PrSiB3 [Cmmm, #65] was studied in PBE, where its V/N equals 13 A^3/atom. Within r2SCAN+rVV10, potassium calcium yttrium selenide (K2CaY2Se5) [R3m, #160] is found to have a magnetic moment per atom of 0.0 μB/atom. Tl4SnSBr4 [Pm, #6] was studied in r2SCAN+rVV10, where its theoretical density equals 6.79 g/cc and its atomisation energy per atom equals 2.99 eV per atom. NaFeSe2 [I-42d] was studied in r2SCAN, where its magnetic moment per atom equals 0.0 μB/atom. Within r2SCAN+rVV10, potassium vanadium molybdenum oxide (KVMoO6) [P-1, #2] is found to have a bulk modulus B0 of 38 GPa. Within r2SCAN+rVV10, the Ba-Cd-Bi compound Ba2CdBi2 [Ibam, #72] is found to have a G-modulus of 15 GPa and a modulus of elasticity of 40 GPa. ordered AgTe0.5S1.5 [Cc, #9] was studied in HSE06, where its calculated band gap Eg equals 2.2 eV. As measured, NiTe2 (P-3m1) has a formation enthalpy of -21 kcal/mol (298 K). Within r2SCAN, 1T-NiTe2 [P-3m1] is found to have a formation energy from the elements of -0.2 eV per atom. Within HSE06, rubidium lithium gallium oxide (Rb2Li3GaO4) [Ibam, #72] is found to have a calculated minimum direct band gap of 5.45 eV. Within r2SCAN+U, rubidium manganese bromide (Rb2MnBr6) [P-3m1, #164] is found to have a maximum local magnetic moment of 3.59 μB, a spontaneous magnetization of 0.00 T and an E(lowest non-FM order) − E(FM) of -7 meV per magnetic atom. Within r2SCAN+D4, P4N2H4S4 [P1, #1] is found to have a V/N of 17 A^3/atom. CuBrCl [Cm, #8] was studied in r2SCAN, where its V/N equals 25 A^3/atom.